Calculated properties

1. amorphous In-Zn-O with In:Zn = 2:1, In atom (bonded to 5 O; 3.51 Å from the defect) at interstitial H (charge -1; as a hydroxyl; nearest metals Zn at 2.1 Å, Zn at 2.4 Å, In at 2.7 Å, In at 2.8 Å and In at 2.9 Å): r2SCAN (remark: not checked against measurements; a learned potential made the glass; it may ionize in a larger cell; metals trap two of the electrons, and in HSE06 such forms are almost never as stable as charge +1; without the cell's charged background, about 0.2 eV higher per unit of positive charge; with the core hole its sign may differ) initial-state In 1s binding-energy shift (relative to its element's mean in the defect-free film) 0.11 eV, initial-state In 1s binding-energy shift (relative to the same atom without the defect) 0.12 eV
2. amorphous In-Ga-Zn oxide (In:Ga:Zn = 4:1:1), Zn atom (neighbours O at 2.00, 2.04, 2.10, 2.18 and 2.20 Å; nearest metal In at 3.09 Å), defect-free, quenched sample 6: r2SCAN ΔSCF (remark: not checked against measurements; a learned potential made the glass) core-level Zn 2p binding-energy shift (relative to its element's mean in the defect-free film) -0.19 eV
3. NbF5 on NbSi2(10-12) with Si termination and an Nb precoverage of 16.9 per nm², A = 1.53 nm²: rev-vdW-DF2 (remark: this method missed its lab check on clean surfaces; the surface itself rearranges; an adsorbed state may be short-lived; it may split as it lands; a ligand has nearly left the adsorbed molecule; the layer has a lower arrangement that the search missed; the layer is metastable) change in adsorption energy from the clean surface (positive if weaker) -4.32 eV
4. Si(100)-(2×1) with a monolayer of hydrogen (one H on every dimerized Si), reaction Si-H* + Si3H8 → Si-SiH2(SiH3)* + SiH4 (ligand exchange on a hydrogen-ended surface), simulation cell of area 1.18 nm²: HSE06-D3(BJ)//r2SCAN+rVV10 with a ωB97M-V cluster correction (remark: not checked against measurements) adsorption energy before reaction (negative if bound) -0.63 eV, reaction energy (from the separated reactants to the separated products) -0.52 eV, reaction energy (from the separated reactants to the adsorbed products, before desorption) -0.75 eV, desorption energy of the gaseous product 0.23 eV
5. the reaction HI* → H* + I* on Ru(0001) precovered with 1.3 cod per nm², 1.59 nm² cell, cod: 1,5-cyclooctadiene: rev-vdW-DF2 (remark: this method missed its lab check on clean surfaces' barriers; the saddle is mainly another motion than the bond's breaking) activation barrier from the adsorbed reactant 0.18 eV, reverse activation barrier from the separately adsorbed products 2.55 eV
6. theta-Al2O3 (space group C2/m), Si–Si complex (Si(Al)–Si(Al)), charge +1, spin 1/2, on the Al site with 4 O at a mean 1.77 Å and the Al site with 4 O at a mean 1.77 Å, about Cs symmetry, nucleus: O with 2 Si at 1.73 Å and 1 Al at 1.88 Å, 1.73 Å from the atom with the most spin: PBEsol on HSE06 geometries (remark: this charge is never the stable one) isotropic ¹⁷O hyperfine coupling a -169 MHz, axial ¹⁷O hyperfine coupling b (A∥ = a + 2b) -17.4 MHz, quadrupole coupling eQVzz/h of ¹⁷O 4.75 MHz, net spin on the atom (in its Voronoi cell) 0.121 electrons
7. SiC (space group P6_3mc), B4 structure, fully relaxed (pure) shear in the (0001)[1-100] system: r2SCAN true shear stress (at 1.4% shear strain) 2.32 GPa, true shear stress (at 3.5% shear strain) 5.78 GPa, true shear stress (at 7% shear strain) 11.4 GPa, true shear stress (at 10.5% shear strain) 16.7 GPa, true shear stress (at 14% shear strain) 21.6 GPa, true shear stress (at 17.5% shear strain) 25.9 GPa
8. amorphous Ga-Zn-O with Ga:Zn = 1:2, O atom (bonded to 1 Ga and 3 Zn; 3.21 Å from the defect) at an O vacancy (charge 0; the missing O was bonded to 1 Ga and 2 Zn; nearest metals Zn at 1.6 Å, Zn at 1.6 Å, Ga at 1.6 Å, Zn at 3.3 Å and Zn at 3.4 Å): HSE06 on r2SCAN geometries (remark: such values missed their lab check; a learned potential made the glass) quadrupole coupling C_Q of ¹⁷O -2.98 MHz
9. baddeleyite-type HfO2, Sc–vacancy complex (Sc(Hf)–V(O)), 4-fold Hf-coordinated O site, mean distance 2.20 Å, total magnetic moment 0 μB for q = -1 and 1 μB for q = -2: HSE06 (remark: the pair isn't bound at some charges) transition level above valence band (-1/-2) 5.59 eV, transition level below conduction band (-1/-2) 0.13 eV
10. acetic acid adsorbed on graphite(0001), molecular adsorbate, areal density 0.77 nm⁻²: rev-vdW-DF2//r2SCAN+rVV10 adsorption energy (negative if bound) -0.32 eV
11. hydroxylated monoclinic ZrO2(-111), with 4.5 bridging OH per nm², C atom (bonded to 3 H and C) of intact adsorbed EtCOOH, coverage 0.75 per nm²: r2SCAN ΔSCF on r2SCAN+rVV10 geometries (remark: its lab check passed, but had no case like this; at best metastable, as a reacted form is lower; a bond of the surface opens) core-level C 1s binding energy (from the vacuum level of the adsorbate-free surface, calibrated to one measured line) 289.91 eV
12. Y-substituted wurtzite ZnO (cation-site fraction 12.5%) with compensating cation vacancies (cation-site fraction 6.25%), zero stress, single Zn39Y6O48 SQS, monodomain state: HSE06 (remark: the same calculation in r2SCAN+rVV10 missed its lab check) piezoelectric constant d33 12.1 pm/V, piezoelectric constant d31 -4.8 pm/V, piezoelectric constant d15 -9.5 pm/V, piezoelectric constant d33,f of a clamped film (along c) 7.81 pm/V
13. W(110) with one atom added on the surface, reaction W* + CO(g) → W(CO)* at the added W atom (originally bonded to 4 W), cell area 1.77 nm²: rev-vdW-DF2//r2SCAN+rVV10 (remark: not checked against measurements; a state may be metastable) reaction energy of the ligand's uptake -2.15 eV
14. the gas-phase ligand exchange Zr(N(CH3)2)4 + BH3 → ZrH(N(CH3)2)3 + BH2N(CH3)2: ωB97X-D3(BJ) reaction entropy at 298 K and 1 bar 1.9 J/(mol K), zero-point contribution to the reaction enthalpy 11.6 kJ/mol
15. BH3* on Br-precovered Mo(321), 7.2 Br nm⁻², A = 1.11 nm²: rev-vdW-DF2 (remark: this method missed its lab check on clean surfaces) adsorption energy (negative if bound) -2.42 eV, change in adsorption energy from the clean surface (positive if weaker) 0.46 eV
16. unfunctionalized RuAl(110), ordered monolayer of the thiol C6H5F9S (R-SH → RS* + ½ H2, R = 1H,1H,2H,2H-perfluorohexyl): rev-vdW-DF2 (remark: this kind of calculation missed its lab check; r2SCAN+rVV10's magnetism here may be an artefact) packing density with the lowest energy per molecule (out of 2.28, 2.66 and 3.19) 3.19 molecules/nm²